Computed values

rhombohedral La₂RuTe (R-3m) by r2SCAN => formation energy from the elements -0.92 eV/atom
trigonal InAl₅P₄As₂ (P3m1) by r2SCAN => formation energy from the elements -0.63 eV/atom
monoclinic YAgTe₂ (P2/m) by rMS-RPBEl => formation energy from the elements -0.97 eV/atom
rhombohedral NaZr₂PTe₂ (R-3m) by BEEF-vdW => formation energy from the elements -1.13 eV/atom
hexagonal Mo₄GeC₂Sb (P-6m2) by OFR2 => formation energy from the elements -0.05 eV/atom
trigonal TiGe₃C₄ (P3m1) by RPA@r2SCAN => formation energy from the elements 0.22 eV/atom
cubic lithium orthoantimonate (Li₃SbO₄) (P-43n) by AM05 => formation energy from the elements -1.63 eV/atom
Sr4PbSe5 (I4/m) by SOGGA11 => formation energy from the elements -1.64 eV/atom
hexagonal VMoSe₄ (P-6m2) by r2SCAN (remark: doubtful: it includes the strain energy of another functional's geometry) => formation energy from the elements -0.79 eV/atom
Ti2W5 (R-3m) by HSE06 (remark: doubtful: it includes the strain energy of another functional's geometry) => formation energy from the elements -0.03 eV/atom
tetragonal BeHg₃Te₄ (I-42m) by rVV10 => formation energy from the elements -0.11 eV/atom
tetragonal B₄P₂AsSb (P-4m2) by PBEsol => formation energy from the elements -0.05 eV/atom
HfZrIr2As2 (P-4m2) by BEEF-vdW => formation energy from the elements -0.84 eV/atom
rhombohedral Mo₂GaC (R3m) by HSE06 (remark: doubtful: it includes the strain energy of another functional's geometry) => formation energy from the elements -0.14 eV/atom
tetragonal BaCu₂BP (I4mm) by r2SCAN => formation energy from the elements -0.18 eV/atom
Nb3Mn2Pd (P4/mmm) by r2SCAN => formation energy from the elements -0.04 eV/atom
monoclinic Zn₂Cd₂OTe₃ (C2) by rev-vdW-DF2 (remark: doubtful: it includes the strain energy of another functional's geometry) => formation energy from the elements -0.56 eV/atom
hexagonal SrAu₅ (P6/mmm) by PBEsol => formation energy from the elements -0.44 eV/atom
monoclinic In₂AlGaSe₄ (Cm) by LDA (remark: doubtful: it includes the strain energy of another functional's geometry) => formation energy from the elements -0.50 eV/atom
hexagonal BaCaBiH (P-6m2) by MACE-MPA-0 (machine-learned potential) => formation energy from the elements -0.77 eV/atom
HfRh4Zn2Si (P4/mmm) by LDA => formation energy from the elements -0.80 eV/atom
orthorhombic Ca₂MgO₃ (Immm) by rev-vdW-DF2 => formation energy from the elements -3.05 eV/atom
hexagonal CoGeN₂ (P6₃/mmc) by HSE06 => formation energy from the elements 0.61 eV/atom
rhombohedral NaLiCo₂O₄ (R-3m), m/n superlattice, m = 1, n = 1 by PBEsol => formation energy from the elements -1.46 eV/atom
In5P2As3 (R3m) by optB88-vdW (remark: doubtful: it includes the strain energy of another functional's geometry) => formation energy from the elements -0.20 eV/atom
trigonal MoVSe₂Te₂ (P3m1) by HSE06 (remark: doubtful: it includes the strain energy of another functional's geometry) => formation energy from the elements -0.58 eV/atom
tetragonal lithium tetrathioantimonate (Li₃SbS₄) (I-42m) by vdW-DF3-opt1 => formation energy from the elements -0.96 eV/atom
Zr4Mo (I4/m) by HSE06 (remark: doubtful: it includes the strain energy of another functional's geometry) => formation energy from the elements 0.01 eV/atom
tetragonal Mg₂SnGeAs₄ (I-4) by LDA => formation energy from the elements -0.26 eV/atom
TiNbMoGa (P4mm) by PET-OMat-S (machine-learned potential) => formation energy from the elements -0.30 eV/atom
Pt2Cu3 (C2/m) by PBEsol => formation energy from the elements -0.10 eV/atom
monoclinic MgCu₂SnSeTe₃ (Cm) by PBEsol => formation energy from the elements -0.31 eV/atom